Calculated properties

At the PBE0-D3(BJ)/SMD//B3LYP-D4 with 12 explicit outer waters level, [Zn(H2O)6]²⁺ + SO3²⁻ = [Zn(SO3)(H2O)5] + H2O (aqueous) (ligand, in any protonation state: sulfite) (remark: the same calculation in ωB97M-V/SMD missed its lab check; the method's mean absolute error on like measurements is 2.2 log units) shows a log10 of the complex formation constant at 25 °C of 6.8.
According to ωB97M-V/C-PCM//B3LYP-D4 with no outer waters, the aqueous equilibrium [In(H2O)6]³⁺ + C4H2O4²⁻ ⇌ [In(C4H3O4)(OH)(H2O)4]⁺ + H2O (ligand, in any protonation state: maleate) (remark: the same calculation in ωB97M-V/SMD missed its lab check) has a log10 of the complex formation constant at 25 °C of 33.9.
At the r²SCAN-D4/SMD//B3LYP-D4 with no outer waters level, the aqueous equilibrium [Ru(HO2)(H2O)5]²⁺ + HO2⁻ ⇌ [Ru(HO2)2(H2O)4]⁺ + H2O (ligand, in any protonation state: peroxide) (remark: the same calculation in ωB97M-V/SMD missed its lab check; the method's mean absolute error on like measurements is 8.8 log units) shows a log10 of the complex formation constant at 25 °C of 26.1.
At the r²SCAN-D4/SMD//B3LYP-D4 with 12 explicit outer waters level, the complex formation equilibrium [In(H2O)6]³⁺ + C6H4O2²⁻ ⇄ [In(C6H4O2)(H2O)4]⁺ + 2 H2O in aqueous medium (ligand, in any protonation state: catecholate) (remark: the same calculation in ωB97M-V/SMD missed its lab check; the method's mean absolute error on like measurements is 1.9 log units) shows a log10 of the complex formation constant at 25 °C of 18.9.
According to r²SCAN-D4/SMD//B3LYP-D4 with no outer waters, ligand substitution in aqueous medium according to [Cu(H2O)4]⁺ + C2H2N3⁻ → [Cu(C2H3N3)(OH)] + 3 H2O (ligand, in any protonation state: 1,2,4-triazole) (remark: the same calculation in ωB97M-V/SMD missed its lab check; the method's mean absolute error on like measurements is 8.8 log units) has a log10 of the complex formation constant at 25 °C of 15.9.
According to ωB97M-V/SMD//B3LYP-D4 with 12 explicit outer waters, C6H4O2²⁻ coordination to aqueous [Al(C6H4O2)(H2O)4]⁺ forming [Al(C6H4O2)2(H2O)2]⁻ with loss of 2 H2O (ligand, in any protonation state: catecholate) (remark: this method missed its lab check; the method's mean absolute error on like measurements is 1.8 log units) has a log10 of the complex formation constant at 25 °C of 16.3 and a standard-state reaction Gibbs free energy (25 °C) of -93.2 kJ/mol.
According to ωB97M-V/SMD//B3LYP-D4 with 12 explicit outer waters plus a DLPNO-CCSD(T) correction found without them, the solution-phase equilibrium SO4²⁻ + [Cd(H2O)7]²⁺ ⇌ [Cd(SO4)(H2O)5]⁰ + 2 H2O (solvent: water) (ligand, in any protonation state: sulfate) (remark: the same calculation in ωB97M-V/SMD missed its lab check; the method's mean absolute error on like measurements is 2.3 log units) has a log10 of the complex formation constant at 25 °C of 5.6.
At the PBE0-D3(BJ)/SMD//B3LYP-D4 with 12 explicit outer waters level, the aqueous equilibrium [TiF5(H2O)]⁻ + F⁻ ⇌ [TiF6]²⁻ + H2O (remark: the same calculation in ωB97M-V/SMD missed its lab check; the method's mean absolute error on like measurements is 2.2 log units) shows a log10 of the complex formation constant at 25 °C of 1.3.
At the ωB97M-V/C-PCM//B3LYP-D4 with no outer waters level, the aqueous-phase ligand substitution step [Fe(H2O)6]²⁺ + C6H5N3 ⇄ [Fe(C6H5N3)(H2O)5]²⁺ + H2O (ligand, in any protonation state: benzotriazole) (remark: the same calculation in ωB97M-V/SMD missed its lab check) shows a log10 of the complex formation constant at 25 °C of -0.2.
At the ωB97M-V/C-PCM//B3LYP-D4 with no outer waters level, AgCl(H2O)2(aq) + Cl⁻ = AgCl2⁻ + 2 H2O (remark: the same calculation in ωB97M-V/SMD missed its lab check) shows a log10 of the complex formation constant at 25 °C of 8.2.
According to LC-ωPBE-D3(BJ)/SMD//B3LYP-D4 with no outer waters, the aqueous equilibrium [Ru(H2O)6]³⁺ + C7H3NO4²⁻ ⇌ [Ru(C7H3NO4)(H2O)3]⁺ + 3 H2O (ligand, in any protonation state: dipicolinate) (remark: the same calculation in ωB97M-V/SMD missed its lab check; the method's mean absolute error on like measurements is 8.8 log units) has a log10 of the complex formation constant at 25 °C of 37.3.
At the ωB97M-V/SMD//B3LYP-D4 with 12 explicit outer waters level, the aqueous equilibrium [La(H2O)9]³⁺ + C2H4O7P2⁴⁻ ⇌ [La(C2H4O7P2)(H2O)5]⁻ + 4 H2O (ligand, in any protonation state: 1-hydroxyethane-1,1-diphosphonate) (remark: this method missed its lab check; the method's mean absolute error on like measurements is 1.8 log units) shows a log10 of the complex formation constant at 25 °C of 12.8 and a standard-state reaction Gibbs free energy (25 °C) of -72.9 kJ/mol.
According to DLPNO-CCSD(T)/CBS//B3LYP-D4 plus ωB97M-V/SMD solvation with no outer waters, the reaction [In(H2O)6]³⁺ + C2H4NO2⁻ ⇌ [In(C2H4NO2)(H2O)4]²⁺ + 2 H2O in aqueous solution (ligand, in any protonation state: acetohydroxamate) (remark: the same calculation in ωB97M-V/SMD missed its lab check; the method's mean absolute error on like measurements is 9.5 log units) has a log10 of the complex formation constant at 25 °C of 24.8.
At the r²SCAN-D4/SMD//B3LYP-D4 with no outer waters level, the aqueous equilibrium [Ag(S2O3)(H2O)]⁻ + S2O3²⁻ ⇌ [Ag(S2O3)2]³⁻ + H2O (ligand, in any protonation state: thiosulfate) (remark: the same calculation in ωB97M-V/SMD missed its lab check; the method's mean absolute error on like measurements is 8.8 log units) shows a log10 of the complex formation constant at 25 °C of 13.1.
According to ωB97M-V/SMD//B3LYP-D4 with no outer waters, the aqueous-phase ligand substitution step [Ni(H2O)6]²⁺ + C2H3N3 ⇄ [Ni(C2H3N3)(H2O)5]²⁺ + H2O (ligand, in any protonation state: 1,2,4-triazole) (remark: this method missed its lab check; the method's mean absolute error on like measurements is 8.1 log units) has a log10 of the complex formation constant at 25 °C of 1.6 and a standard-state reaction Gibbs free energy (25 °C) of -9.4 kJ/mol.
According to r²SCAN-D4/SMD//B3LYP-D4 with no outer waters, the reaction [Mn(H2O)6]²⁺ + C5H7O2⁻ ⇌ [Mn(C5H7O2)(H2O)4]⁺ + 2 H2O in aqueous solution (ligand, in any protonation state: acetylacetonate) (remark: the same calculation in ωB97M-V/SMD missed its lab check; the method's mean absolute error on like measurements is 8.8 log units) has a log10 of the complex formation constant at 25 °C of 13.6.
According to ωB97M-V/SMD//B3LYP-D4 with 12 explicit outer waters, the aqueous equilibrium [ZrF6]²⁻ + F⁻ ⇌ [ZrF7]³⁻ (remark: this method missed its lab check; the method's mean absolute error on like measurements is 1.8 log units) has a log10 of the complex formation constant at 25 °C of -4.3 and a standard-state reaction Gibbs free energy (25 °C) of 24.4 kJ/mol.
At the ωB97M-V/C-PCM//B3LYP-D4 with no outer waters level, the formation of [Al(C6H16NO3)(OH)(H2O)4]³⁺ from [Al(H2O)6]³⁺ and C6H15NO3 in water with loss of H2O (ligand, in any protonation state: triethanolamine) (remark: the same calculation in ωB97M-V/SMD missed its lab check) shows a log10 of the complex formation constant at 25 °C of 14.5.
According to LC-ωPBE-D3(BJ)/SMD//B3LYP-D4 with no outer waters, the aqueous equilibrium [Ni(H2O)6]²⁺ + CHN4⁻ ⇌ [Ni(CHN4)(H2O)5]⁺ + H2O (ligand, in any protonation state: tetrazolate) (remark: the same calculation in ωB97M-V/SMD missed its lab check; the method's mean absolute error on like measurements is 8.8 log units) has a log10 of the complex formation constant at 25 °C of 8.5.
According to ωB97M-V/C-PCM//B3LYP-D4 with no outer waters, the reaction [Zn(H2O)6]²⁺ + C5H8NO2⁻ ⇌ [Zn(C5H8NO2)(H2O)4]⁺ + 2 H2O in aqueous solution (ligand, in any protonation state: L-prolinate) (remark: the same calculation in ωB97M-V/SMD missed its lab check) has a log10 of the complex formation constant at 25 °C of 17.0.
At the r²SCAN-D4/SMD//B3LYP-D4 with 12 explicit outer waters level, the aqueous-phase ligand substitution step [Fe(NH2OH)(H2O)5]²⁺ + NH2OH ⇄ [Fe(NH2OH)2(H2O)4]²⁺ + H2O (ligand, in any protonation state: hydroxylamine) (remark: the same calculation in ωB97M-V/SMD missed its lab check; the method's mean absolute error on like measurements is 1.9 log units) shows a log10 of the complex formation constant at 25 °C of 0.3.
According to ωB97M-V/SMD//B3LYP-D4 with no outer waters, the aqueous equilibrium [Ag(CN)2]⁻ + CN⁻ ⇌ [Ag(CN)3]²⁻ (ligand, in any protonation state: cyanide) (remark: this method missed its lab check; the method's mean absolute error on like measurements is 8.1 log units) has a log10 of the complex formation constant at 25 °C of 1.6 and a standard-state reaction Gibbs free energy (25 °C) of -9.0 kJ/mol.
According to ωB97M-V/C-PCM//B3LYP-D4 with no outer waters, the solution-phase equilibrium C2H2O2S²⁻ + [Zn(H2O)6]²⁺ ⇌ [Zn(C2H2O2S)(H2O)4]⁰ + 2 H2O (solvent: water) (ligand, in any protonation state: thioglycolate) (remark: the same calculation in ωB97M-V/SMD missed its lab check) has a log10 of the complex formation constant at 25 °C of 24.7.
At the PBE0-D3(BJ)/SMD//B3LYP-D4 with 12 explicit outer waters level, the reaction [Ce(H2O)8]³⁺ + C5H7O2⁻ ⇌ [Ce(C5H7O2)(H2O)6]²⁺ + 2 H2O in aqueous solution (ligand, in any protonation state: acetylacetonate) (remark: the same calculation in ωB97M-V/SMD missed its lab check; the method's mean absolute error on like measurements is 2.2 log units) shows a log10 of the complex formation constant at 25 °C of 8.1.